| Crystal | Space group | Theory | Remark | E_form [eV atom⁻¹] |
|---|---|---|---|---|
| TaPCl | Cm | MS0 | doubtful: it includes the strain energy of another functional's geometry | -0.5 |
| rhombohedral AlMgAg2Sc4 | R-3m, no. 166 | hybrid DFT (HSE06) | doubtful: it includes the strain energy of another functional's geometry | -0.3 |
| orthorhombic TiAg2K2Se4 | C222, no. 21 | DFT (r2SCAN) | - | -1.1 |
| CdHgSe2 | P3m1 | PBEsol+D3(BJ) | doubtful: it includes the strain energy of another functional's geometry | -0.3 |
| rhombohedral ordered In0.5Al0.5P0.5Sb0.5 | R3m, no. 160 | hybrid DFT (HSE06) | doubtful: it includes the strain energy of another functional's geometry | -0.3 |
| SrRh2Se6 | P-31m | WC | - | -0.6 |
| orthorhombic CTe2 | Pbcn, no. 60 | DFT (LDA) | - | 1.3 |
| tetragonal Pt6VNb | P4/mmm, no. 123 | MACE-MPA-0 (machine-learned potential) | - | -0.5 |